delafossite AgScO2 in R-3m by hybrid DFT (HSE06) → calculated smallest direct gap 4.16 eV, density 5.54 g/cm^3, energy relative to the most stable decomposition products -28 meV atom⁻¹
ZnBe3Te4 in P-43m by r2SCAN+rVV10 → volume 23.8 Å3/atom